DFT results

At the MACE-MPA-0 (machine-learned potential) level, Cd3SbBrCl2 (Pm) shows a bulk modulus of 12 GPa.
At the GGA-PBEsol level, BaSr₂NiO₄ (C2/c, no. 15) shows a bulk modulus of 87 GPa.
According to MACE-MPA-0 (machine-learned potential), CaIrPtSi₂ (I4̄m2, no. 119) has a bulk modulus of 112 GPa.
According to HSE06 hybrid DFT, NiAu₂Zn (P4/mmm, no. 123) has a bulk modulus of 151 GPa.